Relaxed structures from a DFT study of F on O's site next to a vacancy of O in BeO (P63mc)

They can include metastable forms and reference structures, such as a clean host or a free molecule. Learned potentials proposed many of the starting structures, and made any amorphous part.

A periodic cell (Be150FO148, charge +1), relaxed in HSE06:
299
Lattice="13.4213 0 0 -6.7107 11.6232 0 0 0 13.0724" pbc="T T T"
Be 2.683 1.549 0.002
Be 5.368 1.545 0.003
Be 8.053 1.545 0.002
Be 10.738 1.549 0.001
Be 0 1.55 0.001
Be -1.341 3.875 0.001
Be 1.34 3.875 0.002
Be 4.022 3.873 0.004
Be 6.711 3.872 0.004
Be 9.398 3.873 0.003
Be -2.681 6.201 0.001
Be -0.001 6.2 0.001
Be 2.68 6.201 0.003
Be 5.366 6.201 0.004
Be 8.055 6.201 0.002
Be -4.023 8.526 0.001
Be -1.341 8.525 0
Be 1.34 8.525 0.001
Be 4.022 8.527 0.002
Be 6.711 8.528 0.003
Be -2.684 10.848 0.001
Be -0.001 10.847 0.001
Be 2.683 10.848 0.001
Be -5.368 10.85 0.001
Be 5.368 10.85 0.001
O 8.053 1.55 1.646
O 0 1.55 1.647
O 2.684 1.55 1.648
O 5.369 1.55 1.647
O 10.737 1.551 1.647
O -1.342 3.875 1.647
O 1.342 3.875 1.648
O 4.026 3.875 1.648
O 9.395 3.876 1.647
O -2.685 6.2 1.647
O -0.001 6.199 1.647
O 2.684 6.2 1.647
O 8.052 6.199 1.649
O -4.027 8.523 1.647
O -1.343 8.524 1.646
O 1.342 8.524 1.647
O 4.026 8.524 1.646
O 6.712 8.524 1.647
O -5.368 10.849 1.647
O -2.685 10.848 1.647
O -0.001 10.849 1.647
O 2.684 10.849 1.647
O 5.369 10.849 1.647
O 6.711 3.878 1.651
O 5.371 6.199 1.651
Be 1.342 0.776 2.179
Be 4.025 0.774 2.179
Be 6.711 0.773 2.178
Be 9.396 0.774 2.178
Be 12.08 0.776 2.179
Be 0 3.099 2.179
Be 2.681 3.098 2.179
Be 5.365 3.096 2.174
Be 8.057 3.095 2.173
Be 10.74 3.099 2.178
Be -1.341 5.424 2.179
Be 1.34 5.424 2.179
Be 4.021 5.424 2.174
Be 6.712 5.426 2.169
Be 9.399 5.424 2.171
Be 0 7.749 2.178
Be -2.682 7.75 2.177
Be 2.682 7.751 2.178
Be 5.367 7.756 2.173
Be 8.054 7.753 2.171
Be -4.026 10.075 2.179
Be -1.342 10.074 2.178
Be 1.341 10.074 2.179
Be 4.026 10.076 2.178
Be 6.711 10.077 2.178
O 1.343 0.775 3.826
O 4.027 0.775 3.827
O 6.711 0.775 3.827
O 9.395 0.775 3.826
O 12.079 0.776 3.826
O 0 3.101 3.826
O 2.686 3.101 3.827
O 5.37 3.1 3.824
O 8.056 3.097 3.821
O 10.735 3.102 3.827
O -1.345 5.426 3.827
O 1.342 5.425 3.827
O 4.027 5.426 3.824
O 6.716 5.428 3.85
O 9.393 5.427 3.828
O -2.685 7.749 3.826
O -0.001 7.749 3.826
O 2.684 7.75 3.827
O 8.054 7.746 3.828
O 5.367 7.753 3.821
O -4.027 10.071 3.827
O -1.343 10.073 3.826
O 1.342 10.074 3.826
O 4.026 10.074 3.826
O 6.711 10.072 3.827
Be 6.715 3.849 4.328
Be 5.349 6.217 4.328
Be 8.075 6.212 4.33
Be 2.684 1.549 4.356
Be 5.368 1.545 4.355
Be 8.055 1.543 4.355
Be 10.738 1.549 4.356
Be 0 1.55 4.357
Be -1.341 3.875 4.356
Be 1.341 3.875 4.356
Be 4.024 3.874 4.353
Be 9.397 3.872 4.353
Be -2.682 6.203 4.355
Be -0.001 6.201 4.356
Be 2.679 6.202 4.355
Be -4.022 8.525 4.355
Be -1.341 8.525 4.356
Be 1.34 8.525 4.356
Be 4.021 8.53 4.355
Be 6.709 8.527 4.353
Be -5.368 10.85 4.356
Be -2.684 10.847 4.356
Be 0 10.847 4.356
Be 2.683 10.848 4.356
Be 5.368 10.85 4.356
O 0 1.551 6.004
O 2.686 1.552 6.005
O 5.372 1.56 6.006
O 8.052 1.557 6.006
O 10.736 1.552 6.005
O -1.344 3.875 6.004
O 1.344 3.875 6.005
O 4.033 3.879 6.005
O 6.725 3.898 5.996
O 9.39 3.881 6.004
O -2.706 6.197 6.004
O -0.004 6.199 6.004
O 2.694 6.198 6.006
O 5.395 6.2 5.996
O -4.04 8.507 6.004
O -1.348 8.521 6.005
O 1.342 8.523 6.005
O 4.031 8.52 6.006
O 6.713 8.517 6.004
O -5.369 10.847 6.004
O -2.687 10.846 6.004
O -0.001 10.85 6.005
O 2.684 10.849 6.004
O 5.37 10.847 6.005
Be 6.802 5.478 6.169
Be 1.342 0.777 6.535
Be 4.025 0.775 6.533
Be 6.711 0.774 6.534
Be 9.397 0.774 6.534
Be 12.08 0.776 6.535
Be 0.001 3.099 6.535
Be 2.682 3.099 6.535
Be 5.367 3.108 6.528
Be 8.06 3.101 6.529
Be 10.742 3.099 6.535
Be -1.345 5.421 6.534
Be 1.341 5.423 6.533
Be 4.032 5.42 6.528
Be 9.377 5.424 6.517
Be -2.689 7.747 6.534
Be -0.002 7.749 6.535
Be 8.043 7.734 6.517
Be 2.683 7.75 6.534
Be 5.373 7.756 6.529
Be -4.031 10.074 6.534
Be -1.344 10.072 6.535
Be 1.341 10.073 6.535
Be 4.026 10.076 6.534
Be 6.712 10.079 6.535
O 1.342 0.775 8.182
O 4.026 0.775 8.181
O 6.71 0.776 8.184
O 9.395 0.776 8.182
O 12.079 0.775 8.182
O 0 3.1 8.182
O 2.689 3.103 8.183
O 5.376 3.108 8.183
O 8.046 3.105 8.184
O 10.732 3.103 8.182
O -1.346 5.424 8.18
O 1.342 5.424 8.181
O 4.037 5.428 8.183
O 9.379 5.427 8.171
O -2.688 7.747 8.182
O -0.001 7.749 8.182
O 2.685 7.749 8.184
O 5.369 7.741 8.184
O 8.047 7.734 8.171
O -4.029 10.071 8.18
O -1.344 10.073 8.183
O 1.342 10.074 8.183
O 4.027 10.074 8.182
O 6.71 10.069 8.182
F 6.71 5.425 8.253
Be 2.682 1.549 8.716
Be 5.361 1.531 8.717
Be 8.059 1.53 8.718
Be 10.739 1.548 8.716
Be 0 1.55 8.716
Be -1.34 3.873 8.716
Be 1.339 3.873 8.716
Be 4.018 3.87 8.724
Be 9.401 3.868 8.721
Be -2.668 6.203 8.713
Be -0.001 6.201 8.715
Be 2.664 6.203 8.717
Be -4.015 8.537 8.713
Be -1.34 8.526 8.716
Be 1.338 8.526 8.716
Be 4.012 8.54 8.718
Be 6.708 8.533 8.721
Be -2.684 10.847 8.715
Be -0.001 10.844 8.716
Be 2.683 10.848 8.716
Be -5.369 10.852 8.716
Be 5.368 10.852 8.716
Be 6.711 3.739 8.769
Be 5.251 6.268 8.769
Be 8.16 6.262 8.755
O 0 1.55 10.361
O 2.684 1.55 10.361
O 5.368 1.551 10.36
O 8.053 1.551 10.361
O 10.737 1.55 10.361
O -1.343 3.875 10.36
O 1.342 3.875 10.361
O 4.027 3.875 10.364
O 6.71 3.872 10.36
O 9.393 3.876 10.36
O -2.688 6.197 10.356
O -0.001 6.199 10.36
O 2.685 6.198 10.36
O 5.366 6.201 10.36
O 8.053 6.2 10.354
O -4.03 8.522 10.356
O -1.344 8.523 10.36
O 1.341 8.523 10.361
O 4.027 8.524 10.361
O 6.711 8.522 10.36
O -5.369 10.848 10.36
O -2.686 10.848 10.36
O -0.001 10.849 10.361
O 2.684 10.849 10.361
O 5.368 10.848 10.361
Be 1.341 0.776 10.895
Be 4.022 0.773 10.896
Be 6.71 0.771 10.897
Be 9.398 0.773 10.897
Be 12.08 0.776 10.895
Be 0 3.099 10.895
Be 2.678 3.097 10.897
Be 5.356 3.091 10.908
Be 8.064 3.091 10.907
Be 10.742 3.097 10.896
Be -1.34 5.423 10.895
Be 1.338 5.423 10.896
Be 4.013 5.419 10.908
Be 6.711 5.425 10.906
Be 9.406 5.419 10.905
Be -0.001 7.749 10.895
Be -2.683 7.75 10.895
Be 2.68 7.751 10.897
Be 5.367 7.763 10.907
Be 8.053 7.761 10.905
Be -4.027 10.077 10.895
Be -1.343 10.073 10.895
Be 1.341 10.073 10.896
Be 4.025 10.078 10.897
Be 6.71 10.08 10.896
O 1.342 0.775 12.54
O 4.026 0.775 12.54
O 6.71 0.775 12.54
O 9.395 0.775 12.54
O 12.079 0.775 12.54
O 0 3.1 12.54
O 2.684 3.1 12.541
O 5.369 3.1 12.543
O 8.052 3.1 12.542
O 10.736 3.1 12.54
O -1.343 5.425 12.539
O 1.342 5.425 12.54
O 4.027 5.425 12.543
O 6.711 5.425 12.537
O 9.394 5.425 12.54
O -2.686 7.749 12.538
O -0.001 7.749 12.54
O 2.684 7.749 12.54
O 5.369 7.749 12.542
O 8.052 7.748 12.54
O -4.027 10.073 12.539
O -1.343 10.074 12.54
O 1.342 10.074 12.54
O 4.026 10.074 12.54
O 6.71 10.073 12.54

A periodic cell (Be150FO148, net moment 1 μB), relaxed in HSE06:
299
Lattice="13.4213 0 0 -6.7107 11.6232 0 0 0 13.0724" pbc="T T T"
Be -0.014 1.527 0
Be 2.684 1.525 0.002
Be 10.725 1.543 0
Be 8.043 1.554 0.001
Be 1.328 3.758 0.017
Be -1.368 3.863 0.001
Be 6.681 3.899 0.006
Be 9.375 3.875 0.003
Be -2.719 6.201 0.003
Be -0.127 6.239 0.025
Be 3.227 6.2 0.014
Be 8.042 6.208 0.009
Be -4.018 8.53 0.004
Be 4.054 8.505 0.001
Be 6.743 8.554 0.009
Be -2.678 10.849 0
Be 2.686 10.839 -0.001
Be 5.368 10.843 0.001
Be -5.362 10.851 0.003
Be 5.376 6.281 0.062
O 0 1.55 1.646
O 10.735 1.549 1.647
O 2.687 1.551 1.647
O 5.369 1.557 1.643
O 8.052 1.551 1.647
O -1.346 3.873 1.644
O 1.339 3.875 1.622
O 4.027 3.891 1.625
O 9.394 3.875 1.649
O -2.679 6.2 1.648
O 0.005 6.194 1.626
O 2.725 6.186 1.627
O -1.332 8.522 1.643
O 1.357 8.511 1.64
O 0.006 10.846 1.644
O 2.688 10.846 1.647
O -2.676 10.851 1.646
O 5.374 10.851 1.65
O 6.714 3.882 1.654
O 5.436 6.228 1.716
O 8.073 6.206 1.657
O -4.014 8.529 1.651
O 4.044 8.528 1.655
O 6.733 8.542 1.66
O -5.359 10.855 1.651
Be 1.377 5.431 2.146
Be 1.347 0.778 2.181
Be 4.032 0.779 2.178
Be 6.711 0.777 2.175
Be 9.393 0.773 2.179
Be 12.078 0.774 2.181
Be -0.006 3.097 2.179
Be 2.7 3.108 2.167
Be 5.367 3.111 2.165
Be 8.049 3.1 2.18
Be 10.731 3.096 2.18
Be -1.344 5.419 2.183
Be 4.067 5.437 2.168
Be 6.74 5.43 2.204
Be 9.4 5.425 2.185
Be 2.708 7.736 2.165
Be -2.678 7.751 2.181
Be 0.013 7.752 2.176
Be 5.394 7.767 2.204
Be 8.064 7.755 2.188
Be -4.019 10.078 2.182
Be -1.335 10.075 2.178
Be 1.35 10.067 2.173
Be 4.032 10.073 2.18
Be 6.72 10.083 2.186
O 1.345 0.779 3.826
O 4.029 0.777 3.824
O 6.712 0.775 3.823
O 9.395 0.774 3.826
O 12.08 0.777 3.826
O 0.003 3.102 3.819
O 2.688 3.104 3.814
O 5.37 3.103 3.821
O 8.055 3.098 3.829
O 10.738 3.099 3.826
O -1.337 5.424 3.821
O 1.351 5.426 3.803
O 4.04 5.426 3.829
O 6.728 5.422 3.848
O 9.402 5.424 3.831
O -2.678 7.749 3.826
O 0.006 7.746 3.818
O 2.693 7.747 3.82
O 5.379 7.761 3.846
O 8.06 7.752 3.835
O -4.021 10.076 3.828
O -1.338 10.073 3.823
O 1.345 10.071 3.822
O 4.03 10.076 3.829
O 6.716 10.08 3.833
Be 1.348 3.878 4.346
Be 0.009 6.197 4.348
Be 2.696 6.198 4.348
Be 8.053 1.55 4.358
Be 10.736 1.549 4.358
Be 0.001 1.55 4.356
Be 2.688 1.554 4.353
Be 5.371 1.554 4.354
Be -1.342 3.873 4.355
Be 4.033 3.88 4.353
Be 6.713 3.874 4.364
Be 9.395 3.874 4.361
Be -2.681 6.2 4.359
Be 5.379 6.202 4.362
Be 8.061 6.201 4.371
Be -4.021 8.526 4.361
Be -1.337 8.524 4.355
Be 1.351 8.521 4.351
Be 4.032 8.526 4.361
Be 6.718 8.53 4.369
Be 0.004 10.848 4.355
Be 2.686 10.848 4.357
Be 5.371 10.85 4.361
Be -5.364 10.852 4.36
Be -2.68 10.851 4.357
O 8.052 1.55 6.006
O 10.735 1.55 6.005
O -0.001 1.55 6.001
O 2.685 1.551 6
O 5.369 1.551 6.003
O -1.344 3.874 6
O 1.342 3.875 5.996
O 4.026 3.874 6.002
O 6.709 3.874 6.011
O 9.393 3.874 6.007
O -2.684 6.199 6.004
O 0.001 6.197 5.997
O 2.684 6.198 5.999
O 5.37 6.2 6.01
O 8.054 6.2 6.015
O -4.023 8.525 6.007
O -1.34 8.524 6.001
O 1.344 8.523 5.999
O 4.027 8.524 6.008
O 6.714 8.526 6.014
O -5.366 10.85 6.006
O -2.682 10.849 6.003
O 0.001 10.848 6.003
O 2.684 10.848 6.004
O 5.369 10.849 6.007
Be 1.343 0.776 6.534
Be 4.028 0.776 6.534
Be 6.71 0.775 6.536
Be 9.392 0.774 6.537
Be 12.077 0.774 6.536
Be -0.002 3.098 6.529
Be 2.686 3.1 6.53
Be 5.367 3.1 6.539
Be 8.049 3.099 6.541
Be 10.733 3.098 6.536
Be -1.344 5.423 6.53
Be 1.343 5.424 6.527
Be 4.028 5.424 6.535
Be 6.708 5.426 6.546
Be 9.393 5.424 6.541
Be -2.683 7.75 6.536
Be 0.002 7.75 6.529
Be 2.686 7.749 6.533
Be 5.369 7.747 6.544
Be 8.055 7.75 6.544
Be -4.024 10.075 6.537
Be -1.34 10.074 6.534
Be 1.343 10.073 6.535
Be 4.026 10.073 6.539
Be 6.711 10.075 6.54
O 1.339 0.774 8.18
O 4.025 0.775 8.181
O 6.707 0.775 8.184
O 9.391 0.774 8.184
O 12.075 0.774 8.183
O -0.007 3.096 8.177
O 2.679 3.098 8.177
O 5.363 3.1 8.186
O 8.046 3.1 8.187
O 10.731 3.098 8.183
O -1.35 5.422 8.177
O 1.335 5.421 8.178
O 4.02 5.423 8.182
O 6.7 5.426 8.196
O 9.388 5.424 8.187
O -2.685 7.749 8.182
O -0.002 7.748 8.177
O 2.682 7.748 8.179
O 5.366 7.744 8.193
O 8.053 7.749 8.187
O -4.026 10.074 8.183
O -1.342 10.073 8.182
O 1.341 10.072 8.182
O 4.024 10.072 8.184
O 6.709 10.074 8.184
Be -0.005 1.544 8.71
Be 2.682 1.547 8.711
Be 10.731 1.547 8.715
Be 5.365 1.552 8.717
Be 8.048 1.55 8.718
Be -1.351 3.871 8.709
Be 1.336 3.862 8.694
Be 4.021 3.877 8.718
Be 6.703 3.878 8.724
Be 9.386 3.874 8.718
Be -2.694 6.199 8.712
Be -0.013 6.201 8.693
Be 2.686 6.2 8.701
Be 5.351 6.194 8.743
Be 8.042 6.2 8.724
Be -4.029 8.524 8.716
Be -1.345 8.525 8.711
Be 1.343 8.523 8.713
Be 4.027 8.522 8.72
Be 6.709 8.522 8.719
Be -5.37 10.847 8.714
Be -2.685 10.849 8.713
Be 0 10.849 8.716
Be 2.683 10.847 8.717
Be 5.366 10.845 8.717
O 1.326 3.866 10.35
O -0.017 6.195 10.347
O -0.007 1.544 10.358
O 2.678 1.544 10.356
O 10.73 1.547 10.362
O 5.364 1.552 10.364
O 8.047 1.551 10.364
O -1.354 3.871 10.361
O 4.01 3.867 10.361
O 6.699 3.88 10.37
O 9.384 3.875 10.364
O -2.698 6.199 10.359
O 2.654 6.196 10.35
O 5.329 6.189 10.399
O 8.036 6.201 10.37
O -4.026 8.524 10.362
O -1.343 8.521 10.36
O 1.339 8.519 10.361
O 4.025 8.521 10.362
O 6.713 8.525 10.359
O -5.368 10.847 10.359
O -2.683 10.848 10.36
O 0 10.847 10.363
O 2.681 10.846 10.363
O 5.366 10.845 10.362
Be 1.326 5.413 10.764
Be 1.339 0.769 10.892
Be 4.024 0.775 10.891
Be 6.705 0.777 10.896
Be 9.387 0.772 10.895
Be 12.07 0.768 10.893
Be -0.019 3.086 10.885
Be 2.678 3.092 10.892
Be 5.355 3.109 10.899
Be 8.037 3.103 10.9
Be 10.721 3.095 10.893
Be -1.368 5.42 10.884
Be 6.679 5.432 10.918
Be 9.375 5.425 10.895
Be -2.689 7.75 10.892
Be 2.688 7.74 10.898
Be 5.37 7.747 10.908
Be -0.002 7.75 10.882
Be 8.05 7.751 10.899
Be -4.026 10.074 10.894
Be -1.341 10.074 10.891
Be 1.343 10.068 10.896
Be 4.025 10.067 10.899
Be 6.711 10.072 10.895
Be 3.957 5.394 10.994
O 1.336 0.767 12.54
O 4.026 0.772 12.538
O 6.702 0.779 12.541
O 9.385 0.772 12.541
O 12.068 0.77 12.54
O -0.024 3.078 12.538
O 2.643 3.053 12.533
O 5.334 3.133 12.537
O 8.033 3.106 12.545
O 10.72 3.095 12.54
F 1.094 5.331 12.466
O -1.388 5.421 12.538
O 9.377 5.425 12.542
O -2.681 7.75 12.541
O 0.002 7.729 12.533
O 2.718 7.715 12.524
O 5.433 7.816 12.54
O 8.07 7.759 12.547
O -4.019 10.077 12.541
O -1.337 10.071 12.538
O 1.346 10.054 12.541
O 4.028 10.073 12.543
O 6.725 10.093 12.542
O 6.694 5.447 12.561
Be 3.958 3.963 13.021
Be 5.355 1.571 13.069
Be -1.342 8.532 13.07
Be 1.375 8.484 13.069
Be 0.006 10.845 13.071

A periodic cell (Be150FO148, charge -1), relaxed in HSE06:
299
Lattice="13.4213 0 0 -6.7107 11.6232 0 0 0 13.0724" pbc="T T T"
Be 2.69 1.548 0.001
Be 5.37 1.554 -0.001
Be -1.343 3.875 0.004
Be 4.029 3.894 0.014
Be 5.363 6.201 0.016
Be -4.027 8.524 -0.001
Be -1.341 8.53 0.001
Be 1.359 8.517 0.014
Be 4.025 8.518 0.016
Be -5.369 10.848 -0.001
Be 0.004 10.848 -0.001
Be 1.332 3.764 0.089
Be -0.101 6.247 0.089
O -0.007 1.541 1.647
O 2.685 1.54 1.648
O 5.369 1.547 1.647
O 8.052 1.55 1.646
O 10.735 1.549 1.646
O 6.71 3.874 1.645
O 9.392 3.874 1.646
O -2.696 6.199 1.647
O 8.051 6.199 1.646
O -4.029 8.525 1.646
O -1.351 8.53 1.648
O 6.713 8.526 1.646
O -5.369 10.847 1.646
O -2.686 10.848 1.646
O 2.683 10.849 1.645
O 5.368 10.848 1.646
O -0.003 10.851 1.647
O 1.335 3.831 1.697
O -1.347 3.872 1.651
O 4.025 3.862 1.658
O -0.042 6.215 1.697
O 5.375 6.204 1.659
O 1.33 8.529 1.658
O 4.033 8.528 1.659
O 2.669 6.191 1.766
Be 1.34 0.771 2.18
Be 4.028 0.773 2.179
Be 6.709 0.775 2.179
Be 9.392 0.771 2.178
Be 12.075 0.768 2.179
Be -0.013 3.085 2.202
Be 2.694 3.089 2.198
Be 5.365 3.102 2.179
Be 8.048 3.1 2.178
Be 10.732 3.097 2.18
Be -1.362 5.421 2.202
Be 1.362 5.436 2.195
Be 3.992 5.441 2.167
Be 6.703 5.426 2.179
Be 9.386 5.424 2.179
Be -2.689 7.75 2.18
Be 2.681 7.712 2.167
Be 5.364 7.747 2.18
Be 8.049 7.748 2.177
Be -0.004 7.763 2.198
Be -4.028 10.073 2.179
Be -1.344 10.077 2.179
Be 1.342 10.069 2.179
Be 4.024 10.066 2.179
Be 6.708 10.071 2.177
O 1.339 0.772 3.826
O 4.027 0.772 3.826
O 6.71 0.775 3.826
O 9.392 0.776 3.826
O 12.074 0.772 3.827
O -0.018 3.086 3.833
O 2.688 3.088 3.83
O 5.374 3.093 3.825
O 8.052 3.098 3.826
O 10.73 3.096 3.827
O -1.363 5.417 3.833
O 1.318 5.411 3.843
O 4.04 5.413 3.836
O 6.716 5.421 3.825
O 9.389 5.422 3.827
O -2.689 7.748 3.826
O 8.052 7.748 3.825
O -0.009 7.758 3.83
O 2.681 7.767 3.836
O 5.372 7.751 3.824
O -4.028 10.073 3.826
O -1.345 10.076 3.826
O 1.339 10.082 3.825
O 4.026 10.081 3.825
O 6.71 10.074 3.825
Be 1.336 3.863 4.349
Be -0.013 6.2 4.349
Be 2.684 6.199 4.323
Be 5.368 6.197 4.35
Be 4.023 8.525 4.35
Be -0.006 1.543 4.364
Be 2.684 1.546 4.361
Be 5.369 1.55 4.36
Be 8.051 1.549 4.359
Be 10.733 1.547 4.361
Be -1.351 3.87 4.367
Be 4.03 3.874 4.353
Be 6.709 3.874 4.358
Be 9.39 3.873 4.361
Be -2.694 6.199 4.364
Be 8.049 6.198 4.36
Be -4.029 8.523 4.359
Be -1.346 8.526 4.361
Be 1.343 8.528 4.353
Be 6.707 8.522 4.357
Be -5.371 10.847 4.359
Be -2.685 10.848 4.36
Be 0 10.849 4.36
Be 2.683 10.848 4.358
Be 5.365 10.846 4.36
O -0.003 1.542 6.007
O 2.684 1.54 6.003
O 5.368 1.547 6.006
O 8.052 1.55 6.007
O 10.735 1.549 6.007
O -1.347 3.872 6.007
O 1.338 3.85 5.975
O 4.027 3.863 5.989
O 6.71 3.874 6.005
O 9.393 3.874 6.007
O -2.693 6.201 6.007
O -0.024 6.208 5.975
O 2.683 6.199 5.963
O 5.378 6.204 5.988
O 8.052 6.2 6.006
O -4.029 8.525 6.006
O -1.351 8.529 6.003
O 1.332 8.531 5.989
O 4.035 8.53 5.988
O 6.714 8.526 6.002
O -5.369 10.847 6.006
O -2.686 10.848 6.006
O 2.683 10.849 6.005
O 5.368 10.848 6.006
O -0.003 10.85 6.006
Be 1.342 0.774 6.541
Be 4.025 0.775 6.54
Be 6.709 0.774 6.541
Be 9.394 0.772 6.54
Be 12.079 0.772 6.542
Be 0.002 3.098 6.537
Be 2.683 3.098 6.526
Be 5.363 3.102 6.539
Be 8.049 3.101 6.54
Be 10.737 3.1 6.542
Be -1.343 5.428 6.537
Be 1.329 5.417 6.466
Be 4.024 5.425 6.5
Be 6.705 5.427 6.538
Be 9.392 5.426 6.542
Be -0.002 7.749 6.526
Be 2.683 7.747 6.5
Be 5.367 7.748 6.528
Be 8.051 7.749 6.539
Be -2.686 7.75 6.541
Be -4.027 10.073 6.539
Be -1.343 10.073 6.54
Be 1.341 10.068 6.539
Be 4.026 10.068 6.538
Be 6.709 10.072 6.539
O 1.293 5.396 8.047
O 4.042 5.419 8.111
O 2.687 7.766 8.111
O 1.343 0.775 8.185
O 4.026 0.775 8.186
O 6.71 0.775 8.186
O 9.395 0.774 8.186
O 12.08 0.774 8.188
O -0.002 3.094 8.178
O 2.687 3.096 8.163
O 5.366 3.101 8.183
O 8.052 3.101 8.186
O 10.737 3.1 8.187
O -1.348 5.426 8.178
O 6.709 5.427 8.183
O 9.394 5.426 8.188
O -2.684 7.751 8.185
O -0.002 7.753 8.164
O 5.371 7.751 8.17
O 8.053 7.75 8.184
O -4.026 10.074 8.185
O -1.342 10.074 8.186
O 1.342 10.071 8.183
O 4.027 10.071 8.183
O 6.712 10.074 8.184
Be 0.004 1.558 8.719
Be 2.684 1.563 8.717
Be 5.366 1.557 8.717
Be 8.052 1.55 8.717
Be 10.739 1.55 8.717
Be -1.332 3.881 8.712
Be 1.356 3.904 8.695
Be 4.009 3.903 8.703
Be 6.702 3.88 8.715
Be 9.396 3.876 8.717
Be -2.675 6.199 8.719
Be 0.032 6.197 8.695
Be 2.653 6.182 8.656
Be 5.339 6.199 8.703
Be 8.046 6.199 8.718
Be -4.025 8.523 8.717
Be -1.331 8.518 8.717
Be 1.358 8.495 8.703
Be 4.011 8.499 8.703
Be 6.704 8.52 8.714
Be -2.682 10.85 8.718
Be 0.005 10.843 8.717
Be 2.684 10.839 8.715
Be 5.365 10.843 8.718
Be -5.369 10.851 8.717
O 1.38 3.92 10.331
O 0.058 6.21 10.331
O 5.337 6.203 10.35
O 4.014 8.495 10.35
O 0.01 1.568 10.365
O 2.686 1.563 10.366
O 5.367 1.557 10.363
O 8.054 1.551 10.363
O 10.741 1.554 10.363
O -1.325 3.885 10.363
O 4.015 3.895 10.352
O 6.707 3.879 10.362
O 9.4 3.877 10.363
O -2.664 6.199 10.365
O 8.049 6.2 10.363
O -4.023 8.523 10.363
O -1.33 8.52 10.366
O 1.354 8.504 10.352
O 6.708 8.522 10.361
O 0.006 10.844 10.363
O 2.686 10.844 10.362
O 5.367 10.845 10.363
O -5.368 10.852 10.363
O -2.682 10.85 10.364
Be 1.755 5.663 10.5
Be 3.906 5.476 10.838
Be 2.669 7.62 10.838
Be 1.347 0.787 10.891
Be 4.025 0.785 10.891
Be 6.71 0.775 10.892
Be 9.398 0.771 10.893
Be 12.086 0.781 10.89
Be 2.673 3.147 10.888
Be 5.354 3.121 10.895
Be 8.051 3.104 10.893
Be 10.751 3.108 10.891
Be 0.046 3.154 10.879
Be -1.273 5.438 10.879
Be 6.683 5.43 10.894
Be 9.403 5.428 10.89
Be -2.672 7.747 10.891
Be 0.035 7.716 10.888
Be 5.35 7.739 10.89
Be 8.049 7.748 10.892
Be 4.018 10.048 10.894
Be -4.025 10.075 10.893
Be -1.335 10.068 10.891
Be 1.353 10.051 10.895
Be 6.708 10.072 10.892
Be 2.685 6.2 12.442
O 1.343 0.776 12.542
O 4.027 0.777 12.54
O 6.711 0.775 12.54
O 9.395 0.776 12.54
O 12.079 0.776 12.538
O 0.005 3.099 12.548
O 5.367 3.096 12.542
O 8.053 3.1 12.54
O 10.741 3.102 12.541
O -1.34 5.43 12.548
O 6.716 5.427 12.54
O 9.395 5.424 12.538
O -2.683 7.75 12.542
O 5.373 7.752 12.542
O 8.055 7.751 12.54
O -4.025 10.075 12.54
O -1.341 10.074 12.54
O 1.338 10.074 12.542
O 4.031 10.078 12.54
O 6.713 10.075 12.54
O 2.671 3.111 12.557
O 4.08 5.408 12.571
O 0.003 7.732 12.557
O 2.696 7.804 12.57
F 1.211 5.349 12.882
Be -0.006 1.54 13.069
Be 8.052 1.55 13.07
Be 10.736 1.549 13.07
Be 6.705 3.879 13.069
Be 9.393 3.875 13.07
Be -2.696 6.199 13.069
Be 8.048 6.199 13.069
Be 6.707 8.522 13.07
Be -2.683 10.85 13.071
Be 2.685 10.842 13.069
Be 5.366 10.845 13.069
